- cubic perovskite SrZrO3: a fit to the RPA's screening (on r2SCAN's bands) inverse screening length 1.41 Å⁻¹
- Cu2Al2Se3S (space group #5): a fit to the RPA's screening (on r2SCAN's bands) inverse screening length 1.24 Å⁻¹
- Mg3ZnS4 (space group #215): a fit to the RPA's screening (on r2SCAN's bands) inverse screening length 1.22 Å⁻¹
- In2GeSe2 (space group P-3m1): a fit to the RPA's screening (on r2SCAN's bands) inverse screening length 1.16 Å⁻¹
- Ca4ZnO5 (space group #166): a fit to the RPA's screening (on r2SCAN's bands) inverse screening length 1.46 Å⁻¹
- chalcopyrite AgGaS2 (space group #122): a fit to the RPA's screening (on r2SCAN's bands) inverse screening length 1.28 Å⁻¹
- CuCdGaS3 (space group #122): a fit to the RPA's screening (on r2SCAN's bands) inverse screening length 1.26 Å⁻¹
- La2Ga4O9 (space group #55): a fit to the RPA's screening (on r2SCAN's bands) inverse screening length 1.40 Å⁻¹
- ZnAlON (space group #26): a fit to the RPA's screening (on r2SCAN's bands) inverse screening length 1.41 Å⁻¹
- MgHgS2 (space group #122): a fit to the RPA's screening (on r2SCAN's bands) inverse screening length 1.20 Å⁻¹
- La2Zr2O7 (space group Fd-3m): a fit to the RPA's screening (on r2SCAN's bands) inverse screening length 1.41 Å⁻¹
- Pb6GeO8 (space group P63mc): a fit to the RPA's screening (on r2SCAN's bands) inverse screening length 1.19 Å⁻¹
- olivine-type Cd2GeO4 (space group Pnma): a fit to the RPA's screening (on r2SCAN's bands) inverse screening length 1.38 Å⁻¹
- In3AsSe6 (space group #2): a fit to the RPA's screening (on r2SCAN's bands) inverse screening length 1.17 Å⁻¹
- BiSbS3 (space group #62): a fit to the RPA's screening (on r2SCAN's bands) inverse screening length 1.22 Å⁻¹
- Ag2MgSiSe4 (space group #121): a fit to the RPA's screening (on r2SCAN's bands) inverse screening length 1.20 Å⁻¹
- LiAgGa2Te4 (space group #82): a fit to the RPA's screening (on r2SCAN's bands) inverse screening length 1.14 Å⁻¹
- Mg8Cd7SnTe4Se12 (space group #1): a fit to the RPA's screening (on r2SCAN's bands) inverse screening length 1.14 Å⁻¹
- Sr(NO3)2 (space group #205): a fit to the RPA's screening (on r2SCAN's bands) inverse screening length 1.41 Å⁻¹
- KScHBP2O9 (space group #2): a fit to the RPA's screening (on r2SCAN's bands) inverse screening length 1.41 Å⁻¹
- wolframite InTaO4: a fit to the RPA's screening (on r2SCAN's bands) inverse screening length 1.44 Å⁻¹
- Be2Si2SbP3 (space group #5): a fit to the RPA's screening (on r2SCAN's bands) inverse screening length 1.26 Å⁻¹
- CdGa4As4Se (space group #160): a fit to the RPA's screening (on r2SCAN's bands) inverse screening length 1.19 Å⁻¹
- rhombohedral Al4C3 (space group R-3m): a fit to the RPA's screening (on r2SCAN's bands) inverse screening length 1.33 Å⁻¹